First-principles data

In on C's site in 3C-SiC (F-43m) (charge +2, 3 unpaired electrons) was studied in GGA-PBEsol (remark: its small supercell probably lowers the symmetry; from a small supercell, whose images affect the defect strongly), where its distance from In to Si (the 4 nearest Si) equals 2.35 Å and its stretching force constant between In and Si (the 4 nearest Si) equals 11.7 eV/Å².